Simulation summary

The (1 1 0) face of Al$_{5}$Pd$_{4}$Co (No. 123) (film 6.3 angstroms in thickness) was studied in MACE-MPA-0 (machine-learned potential), where its surface energy σ equals 1.29 J/m2.
The (1 0 0) face of Hg$_{2}$AgBSe$_{4}$ (No. 82) (film 8.6 angstroms in thickness) was studied in PET-OMat-S+D3(BJ) (machine-learned potential), where its surface energy σ equals 0.49 J/m2.